crystal & system & theory & remark & result \\
\hline
wurtzite AlN & Li replacing Al next to Sc replacing Al, charge +1, spin 3/2, about Cs symmetry, nucleus: N with 3 Al at 1.91 to 1.94 Å and 1 Li at 2.11 Å, with the most spin & DD-PBE0 on HSE06 geometries & - & isotropic ¹⁴N hyperfine coupling a 6.31 MHz; axial ¹⁴N hyperfine coupling b (A∥ = a + 2b) 11.2 MHz; quadrupole coupling eQVzz/h of ¹⁴N 5.30 MHz; net spin on the atom (in its Voronoi cell) 0.720 electrons \\
wurtzite GaN & Co replacing Ga, charge +1, spin 5/2, about C3v symmetry, nucleus: N with 1 Co at 1.90 Å and 3 Ga at 1.99 Å, 1.9 Å from the atom with the most spin & r²SCAN on HSE06 geometries & in a test radical the isotropic part was over 25% off the all-electron value & isotropic ¹⁴N hyperfine coupling a 9.27 MHz; axial ¹⁴N hyperfine coupling b (A∥ = a + 2b) 1.43 MHz \\